| Formula | Symmetry | System | Functional | Result |
|---|---|---|---|---|
| Rb2BiNbO6 (rubidium bismuth niobium oxide) | Fm-3m, #225 | - | r2SCAN | volume 14 Å³ per atom |
| LaCN2Cl | P21/m, #11 | (001) biaxial strain, ε = +4.5% | HSE06 | calculated smallest direct gap 4.959 eV |
| L12 Pt3Sn | Pm-3m | - | PBEsol+SOC | density of states within about 0.2 eV of the Fermi level 0.289 states/eV per atom; mean Fermi velocity 2.575 10⁵ m/s |
| Cd3S2Se | P3m1, #156 | - | PBEsol | density 5.130 g/cm³; mean distance to the nearest neighbour 2.543 Å; lattice constant a 4.183 Å; lattice constant c 20.52 Å; mean distance from the Cd site to its 4 nearest neighbours 2.564 Å |
| intermetallic LaMn2Co3 | P6/mmm, #191 | - | MACE-MPA-0 (machine-learned potential) | shear modulus (Hill average) 44.72 GPa; Young's modulus (Hill average) 118.1 GPa; elastic constant C11 153.2 GPa; elastic constant C12 73.88 GPa; elastic constant C13 82.69 GPa; elastic constant C33 220.6 GPa |
| BaTaO3 (barium tantalum oxide) | Pm-3m, #221 | - | LDA | Poisson's ratio (Hill average) 0.285; longitudinal speed of sound in a polycrystal 6.209 km/s; transverse speed of sound in a polycrystal 3.406 km/s; elastic Debye temperature 476.6 K |
| SnSi4C5 | P3m1, #156 | - | PBE | mean electron effective mass 0.35 electron masses |
| Gd2FeNi3 | P63/mmc | - | PBE+U | formation energy -0.2 eV per atom |